Simulation summary

| formula | symmetry | system | observed | method | remark | result |
|---|---|---|---|---|---|---|
| AuAg2Ti | Fmmm, #69 | - | - | BEEF-vdW | - | volume 17.9 Å3/atom |
| AgYMg2 | F-43m, #216 | - | - | MS2 | - | volume 22.0 Å3/atom |
| ordered SrMo2Si0.5Ge1.5C | I4mm, #107 | - | - | rev-vdW-DF2 | doubtful: it includes the strain energy of another functional's geometry | alloy formation enthalpy from the P4/mmm parent compounds SrMo2Si2C and SrMo2Ge2C -1.154 meV atom⁻¹ |
| Ta2Nb4Mo3W3 | Cm | - | - | SevenNet-l3i5 (machine-learned potential) | - | speed of sound (shear waves, polycrystal) 1.958 km/s; Debye temperature (elastic) 256.3 K |
| TiSiC2 | R3m, #160 | +2% biaxial strain in the (0001) plane, other dimensions held | - | HISS | - | calculated minimum direct band gap 2.301 eV; elastic strain energy 14.14 meV atom⁻¹; ⟨σ_∥⟩ (tension positive) 9.457 GPa |
| NiCoZr2 | P21/m, #11 | -0.5% biaxial strain in the (001) plane | - | EAM (force field) | doubtful: it relaxed to a cell whose proportions differ from the given one's by over 8% | lowest optical phonon frequency at Γ (imaginary shown as negative) 48.58 1/cm |
| MoMgSrBaO6 | F-43m, #216 | - | - | AM05 | - | calculated energy gap 2.13 eV |
| Mg2Ag2Sr3P4 | P-3m1, #164 | - | - | rMS-RPBEl | - | hole conductivity effective mass (directional harmonic mean) 0.156 m0 |
| 3R-NbSe2 | - | - | NbSe2 (trigonal prismatic polymorph): band gap 0 eV (a metal, no gap) | HSE06+D3(BJ) | - | calculated energy gap 0.00 eV |
| TiAg2BeSe4 | I-4, #82 | at 2 GPa | - | HSE06 hybrid DFT | - | lowest optical phonon frequency at Γ (imaginary shown as negative) 28.83 1/cm |
| BP | Fmm2, #42 | - | - | DFT-LDA | - | Γ-point frequency of the computational cell's topmost phonon branch 986.2 1/cm |
| ordered Na0.5Li0.5CaAs0.5P0.5 | Pm, #6 | 2 + 2 superlattice | - | r2SCAN meta-GGA | - | mean electronic dielectric constant ε_∞ 5.647; n_avg (long-wavelength limit, mean over directions) 2.376 |
| ScInY2N4 | C2/m | - | - | HSE06 hybrid DFT | - | lowest optical phonon frequency at Γ (imaginary shown as negative) 112.8 1/cm |
| Ti2WNi | P4/mmm | - | - | DFT (PBEsol) | without LO-TO splitting | highest-frequency Γ mode without LO–TO splitting 306 1/cm |
| BaTaNbO6 | Cm | +1.5% uniaxial strain along [001] | - | DFT (PBEsol) | - | elastic strain energy 1.250 meV atom⁻¹; σ_uniaxial (tensile > 0) 1.680 GPa |
| BiLaO2Br2 | P4mm, #99 | on the lattice of LaBiO2Cl2 | - | r2SCAN meta-GGA | - | mean NN distance 2.605 Å; mean radius of the first coordination shell around the bromine site 3.315 Å |
| Ir3Nb2 | Immm, #71 | - | - | DFT (PBEsol) | - | bulk modulus B_0 293 GPa |
| PtRh2Ru | I-4m2, #119 | +1.5% uniaxial strain along [001], other dimensions held | - | HSE06 hybrid DFT | without LO-TO splitting | highest-frequency Γ mode without LO–TO splitting 209 1/cm |
| Zn2SnO4 | I-42m | - | - | r²SCAN0 | - | calculated energy gap 3.75 eV |
| Sr2ThLi2Te5 | C2/m | - | - | DFT (PBEsol) | without LO-TO splitting | highest-frequency Γ mode without LO–TO splitting 355 1/cm |
| Pt3Rh | Pm-3m | at 4 GPa | - | vdW-DF-C09 | without LO-TO splitting | highest-frequency Γ mode without LO–TO splitting 223 1/cm |
| In6As5Sb | P3m1, #156 | - | - | DFT (PBEsol) | - | bulk modulus B_0 53 GPa |
| RuMoTi2N2 | Imm2, #44 | - | - | PET-MAD-S 1.6 (machine-learned potential) | - | volume 11.8 Å3/atom |
| Ru2MoMg | P4/mmm, #123 | - | - | MS-PBEl | - | volume 14.9 Å3/atom |